Simulation summary

We ran band alignment in G0W0 (on r2SCAN's bands) on the (10-10) surface of Sm3TaO4Br6 (P63/m) (remark: 4f levels left out) and found that its ionization energy (G0W0) is 9.21 eV and its electron affinity χ of the lowest-energy surface from G_0W_0 is 4.23 eV. We ran band alignment in G0W0 (on r2SCAN's bands) on the (21-310) facet of AsGe3LiTe5 (R3m, rhombohedral) (atoms: as cut) and found that its ionization energy (G0W0) is 5.30 eV and its EA (G0W0) is 4.45 eV. When the (100) surface of double perovskite LiBa2ReO6 (Fm-3m) is calculated with band alignment in G0W0 (on r2SCAN's bands), the ionization energy (G0W0) is 5.35 eV and the EA (G0W0) is 1.68 eV. We ran band alignment in G0W0 (on r2SCAN's bands) on the (010) facet of ZnC4N2H14Cl4 (P2_1/c, monoclinic) (remark: the crystal distorts in a learned potential) and found that its ionization energy (G0W0) is 8.81 eV and its electron affinity χ of the lowest-energy surface from G_0W_0 is 2.02 eV.